MgFeF4, (100) film, about 10 Å thick ({110} on the underlying tetragonal axes), with Br for the outermost F by GGA-PBEsol -> density of states within about 0.2 eV of the Fermi energy 0.577 states/eV per atom, spin polarization P close to the Fermi level -88.69 %, largest local spin magnetic moment μ_spin 3.366 Bohr magnetons
ε-Cu3Sn (space group #59) by PW91 -> density of states within about 0.2 eV of the Fermi energy 0.258 states/eV per atom